With LAK on r2SCAN geometries, we obtain for an O atom (bonded to 2 Ga and 1 Zn; 3.13 Å from the defect) at interstitial H (charge -1; as H on metal; nearest metals Zn at 1.6 Å, Zn at 1.8 Å, Ga at 2.9 Å, Zn at 3.2 Å and Zn at 3.3 Å) in a-Ga-Zn-O (cation ratio Ga:Zn = 1:1) (remark: such values missed their lab check; a learned potential made the glass; usually not the lowest form at this charge) a ¹⁷O QCC (C_Q) of 5.80 MHz.